DFT results

rev-vdW-DF2 gives Co(Me-amd)2 adsorbed on Si-terminated CoSi2(111) precovered with 16.1 Si per nm² (1.49 nm² cell, Me-amd: N,N'-dimethylacetamidinate) a nearest-neighbour Co_ads–Si_surf distance of 2.16 Å, a nearest-neighbour N_ads–Si_surf distance of 1.84 Å, a longest intra-adsorbate C-N bond length of 1.46 Å, a r(C–C) within the adsorbate of 1.50 Å and a Co–N bond length in the adsorbate of 2.03 Å.